{"formula": "monoclinic zirconium dioxide", "sg": "P2₁/c", "case": "As dopant on an O site, on the O site with 3 Zr neighbours at a mean 2.09 Å, net spin 0 μB at charge +3 and 1 μB at charge +2, in a metastable form at charge +3", "xc": "DFT (r2SCAN)", "remark": "it has rearranged away from the named sites; one charge is never the lowest (negative U); the host also self-traps holes; such values missed their lab check", "emission FWHM at 0 K for hole capture in charge state +2 [eV]": 0.40}
{"formula": "a Si vacancy with added H near the interface of amorphous SiO2 on amorphous InGaZnO4", "case": "1.8 Å into the amorphous SiO2 from interface 1", "xc": "hybrid DFT (HSE06)", "remark": "one site in one model; the passivant doesn't stay bonded at the defect; its depth differs with its charge; this method missed its lab check", "isotropic 17O hyperfine parameter at the most spin-polarized atom in charge state +3 [MHz]": -40.7}
{"formula": "HfZrO4", "sg": "Pc", "case": "Y on Hf's site next to interstitial H, polar orthorhombic phase, Hf and Zr in alternate (001) planes, charge -1, spin 1/2, about C1 symmetry, nucleus: Hf with 7 O at 2.06 to 2.20 Å, 3.38 Å from the atom with the most spin", "xc": "r2SCAN on HSE06 geometries", "remark": "hardly checked against measurements for such a metal; this charge is never the stable one; the isotropic part lacks core polarization", "¹⁷⁷Hf isotropic hyperfine parameter a_iso [MHz]": -10.1, "axial part (A∥ − A_iso)/2 of the ¹⁷⁷Hf hyperfine tensor [MHz]": 1.37}
{"formula": "a-SiO₂ surface at a coverage of 4.1 OH/nm²", "case": "band of the O-H stretch of hydrogen-bonded OH bonded to Si (the lower in wavenumber of 2 such; one mode per cell) at the reacting site before the step O-H* + O-MoCl4* → (O)2MoCl3* + HCl (earlier: MoCl5 binds at O-H and loses Cl as HCl), 1.5 nm² cell", "xc": "DFT-PBEsol", "remark": "not checked against measurements; one small patch, and a learned potential made the glass", "infrared band strength per cell for out-of-plane polarisation [km/mol]": 170}
{"formula": "the aqueous cleavage of the Si-N bond of Si(NH2)2(OH)-NHSiH3 (a cluster model of silicon nitride) by H3PO4", "case": "2 further explicit waters, etchant at 1 mol/L, associative path", "xc": "PBE0-D3(BJ)/SMD//B3LYP-D4", "remark": "this method missed its lab check; the change with temperature is unreliable; probably overstates the barrier, as another protonated group would leave first; another path, with a much lower barrier, may be taken instead; ωB97M-V's Si-N barriers are far below those from measured etch rates", "lg(k/s⁻¹) per bond from Eyring theory at 80 °C and c(etchant) = 1 mol/L": 6.9, "lg(k/s⁻¹) per bond from Eyring theory at 160 °C and c(etchant) = 1 mol/L": 8.0}
{"formula": "clean InP(110) slab", "case": "Si atom (bonded to N and 3 C) of intact adsorbed SiMe3(NMe2), coverage 0.68 per nm²", "xc": "r2SCAN ΔSCF on r2SCAN+rVV10 geometries", "remark": "not checked against measurements", "Si 2p3/2 CLS (reference: Si bonded to N and 3 C in SiMe3(NMe2) vapor) [eV]": 0.22, "initial-state part of the Si 2p3/2 BE shift, referenced to Si bonded to N and 3 C in gaseous SiMe3(NMe2) [eV]": 1.48, "core-hole screening (final-state) term of the Si 2p3/2 shift relative to Si bonded to N and 3 C in gaseous (CH3)3SiN(CH3)2 [eV]": -1.26}
{"formula": "(101̄0) face of beta-Si₃N₄ bearing 4.5 NH₂ and 4.5 NH species per square nanometre", "case": "O atom (in O2; bonded to O; accepting an H bond from N) of reacted O3 (split into H2NO (with NH2 from the slab, with no bond to the surface) and O2 (on Si)), coverage 0.76 per nm²", "xc": "r2SCAN on r2SCAN+rVV10 geometries", "remark": "other products may be lower", "net Bader charge of the oxygen atom in the ground state [e]": -0.23}
{"formula": "amorphous silicon oxycarbide with 9% C and no H (modelled as Si42C10O64)", "case": "reaction Si-O + CH3OH → Si-OCH3 + H-O of one molecule with one Si-O bond, at one 1.63 Å bond picked as typical, with the attacked Si bonded to 4 O, and the leaving O to 2 Si at an angle of 134° to the bond", "xc": "PBE0-D3(BJ) on r2SCAN+rVV10 geometries", "remark": "barely checked against measurements; the glass is a bond-switching model; probably about 0.2 eV too low, to judge by coupled cluster on molecules", "E(TS) − E(free molecule) − E(empty glass) [eV]": 1.43, "activation energy relative to the molecule's lowest-energy state next to the bond [eV]": 2.02}